Simulation summary

RPBE at r²SCAN's lattice gives H at an interstitial site ($\mathrm{H_{i}}$) in calcium fluoride (Fm$\bar{3}$m) (charge +1, D2h symmetry, local vibrational mode: the 3rd highest of 3, a bend or wag of H across its bonds to F and F) a harmonic vibrational frequency of 1016 cm-1. r²SCAN on r²SCAN+rVV10 geometries predicts that an O atom (bonded to H and C, and to Pt of the surface) of intact adsorbed MeOH on bare Pt(111) (coverage 0.94 per nm²) has a ground-state Bader charge of O of -1.13 e, a Bader charge of O with the core hole (hole charge included) of -0.79 e and a Bader electron gain ΔN of the adsorbate in response to core ionization (overestimates the transferred charge) of 0.37. PBEsol on HSE06 geometries predicts that Cl on O's site next to Ga on Zr's site in monoclinic ZrO2 (P21/c) (charge +1, spin 1/2, on the O site with 3 Zr at a mean 2.09 Å, about C1 symmetry, nucleus: Cl with 1 Ga at 2.34 Å and 2 Zr at 2.50 to 2.62 Å, part of the defect, 2.87 Å from the atom with the most spin) (remark: this charge is never the stable one; the isotropic part lacks core polarization; in a test radical the isotropic part was over 25% off the all-electron value) has an a$_{iso}$(³⁵Cl) of 2.03 MHz and a ³⁵Cl dipolar hyperfine constant T (A∥ = a$_{iso}$ + 2T) of 4.56 MHz. HISS predicts that substitutional Mo on the Ga site (MoGa) in beta-gallium oxide (on the Ga site with 6 O neighbours at a mean 2.00 Å, net spin 0 μB at charge +3 and 1 μB at charge +2, in a metastable form at charge +3) (remark: such values missed their lab check) has a free-to-bound emission linewidth at 0 K (electron capture in charge state +3) of 0.55 eV. DFT-PBEsol gives substitutional Mg on Ru sites at the Σ3 (111)[1$\bar{1}$0] STGB in CsCl-structured RuAl (1.62 solute atoms per nm²) (remark: not checked against measurements) a segregation energy at the most favourable site relative to the corresponding bulk RuAl site, negative if bound of -0.18 eV. rev-vdW-DF2 predicts that 4 ML MoSe$_2$ with layer sequence (AbA)(BcB)(AbA)(BaB) (sites lettered from the bottom, anions in capitals) (remark: not checked against measurements; sensitive to the choice of valence shells) has an E$_b$ per interface of 22.73 meV/Å^2. RPBE//rev-vdW-DF2 predicts that the reaction Al(hfac)I* → Al(hfac)* + I* on Al/Cu-terminated θ-CuAl2(101) (hfac: hexafluoroacetylacetonate) has a forward barrier E$_a$,fwd, referenced to the adsorbed reactant of 0.28 eV. r²SCAN+rVV10 gives a free-standing (100) slab of tetragonal (P42/nmc) Hf$_{0.5}$Zr$_{0.5}$O$_2$ with 8 cation layers (indexed on a 3.6 × 3.6 × 5.2 Å cell, Hf and Zr in alternate planes, 1×2 cell, bare) (remark: not checked against measurements; it may have no barrier to the lower form; only metastable; the k-mesh can miss a band edge) an ionization potential (IP) at the face with the higher vacuum level of 6.11 eV, an ionization energy (IE) on the side with the lower vacuum energy of 5.73 eV, an electron affinity of the surface with the higher vacuum level of 2.60 eV, a χ (surface with lower E$_{vac}$) of 2.23 eV and a theoretical bandgap energy (counting any surface states) of 3.50 eV.